First-principles data

At the r2SCAN+rVV10 level, a free-standing (001) film of 6 cation layers cut from anatase (I41/amd) TiO2 (2×2 cell, with 2 × (O added as a peroxide) on each face per 57 Å² cell) (remark: not checked against measurements) shows a mean bond length of peroxide O bound to 2 cations (at the surface) of 2.09 Å and a mean Bader charge of peroxide O bound to 2 cations (at the surface) of -0.65 e.